Compound, Space group, Theory, Bulk modulus [GPa]
CdHg₂SeTe₂, "Imm2, orthorhombic", PET-OMat-S (machine-learned potential), 36